Calculated properties

InAu (space group P4/mmm), +3% [001] uniaxial strain by DFT-PBE => softest optical mode frequency at q = 0 (negative if unstable) 51.44 1/cm